| Crystal | Space group | Theory | Result |
|---|---|---|---|
| TiSnSe3 | Pnma | r²SCAN+rVV10 | m_e* (DOS) 2.8 mₑ; effective density of states in the conduction band at 300 K 1.2e+20 cm⁻³; gap to the next-higher conduction band 0.00 eV; hole effective mass m_h* 0.51 mₑ; hole density-of-states effective mass 0.89 mₑ; effective density of states for holes at T = 300 K 2.1e+19 cm⁻³ |
| Bi1 Mg2 O6 V1 | Pnma, No. 62 | r2SCAN | cell volume per atom 13.2 A^3/atom |